Simulation summary

| Crystal | System | Theory | Remark | Result |
|---|---|---|---|---|
| freestanding (001)-oriented Hf$_{0.5}$Zr$_{0.5}$O$_{2}$ thin film 6 cation layers thick, cut from the ferroelectric orthorhombic Pca2_1 phase | c polar axis, Hf and Zr ordered in alternate planes, 1×2 lateral cell, 2 pairs of OH⁻ (positive face) and H⁺ (negative face), 2 In at Hf sites plus 1 O vacancy per 53 Å² cell, dopants in the surface cation layer of the positive face | r²SCAN+rVV10 | not checked against measurements; includes a lasting rearrangement of the host | average effective coordination number of In 4.7; mean distance from In to its bonded neighbours 2.128 Å; average Bader charge on the indium atoms 1.92 e; minimum In–In separation 3.61 Å; distance from the O vacancy to the nearest In atom 2.20 Å; avg. bond-vector change (far from dopants) 0.01 Å |
| α-aluminum(III) oxide | $\mathrm{Zn_{Al}}$-$\mathrm{Cu_{i}}$, charge +1, spin 1/2, about C1 symmetry, nucleus: Al with 6 O at 1.83 to 1.97 Å and 1 Cu at 2.28 Å, 2.28 Å from the atom with the most spin | DD-PBE0 on HSE06 geometries | - | ²⁷Al C$_{Q}$ -1.81 MHz; local spin population from Voronoi analysis -0.003 electrons |